Simulation summary

interfacial diffusion of Bi along the Ti-terminated Rh(111)–TiN(111) coincidence boundary, matched at 16:13 surface cells, rotated by 13.9°, TiN strained by -0.4% and -0.4% by r²SCAN (remark: this method missed its lab check; an idealized interface) → migration barrier of the Bi_Rh–V_Rh complex in the [1̄01] direction 1.98 eV, migration barrier of the Bi_Rh–V_Rh complex in the [12̄1] direction 1.98 eV